According to DFT (r2SCAN), the (10-17) surface of Ba2La2ZnW2O12 (R-3) (ending in O over O, O and O, from the bulk band edges) has an electron affinity of 2.95 eV.